According to B3LYP-D4/C-PCM, the second TS in the oxidation of the Al-N linkage of the Al(OH)₂(H₂O)-NH₂ AlN cluster by H₂O₂ in aqueous solution (3 further explicit waters, etchant at 1 mol/L, multistep oxidation; at this point: N-O forms, Al-N breaks, O-O breaks and H transfer) has an Al–N_LG distance (LG: leaving group) of 2.565 Å and a magnitude of the unstable-mode frequency of 493 cm^-1.